At the PBEsol ΔSCF on r2SCAN+rVV10 geometries level, a Se atom (bonded to Si and 2 Ni of the surface) of reacted H2Se (split into Se (on Ni and Si) and 2 × H (on Si)) on bare, unpassivated NiSi(010) (space group No. 62, Pnma setting, b shortest) (0.89 nm⁻² coverage) (remark: not checked against measurements; the thin slab distorts; the surface is metastable, as it has a lower form; other products may be lower) shows a selenium 3d5/2 core-electron binding energy shift (ΔCEBE) from Se bonded to 2 H in gaseous H2Se, after addition of the work function of the surface without adsorbate of -3.85 eV.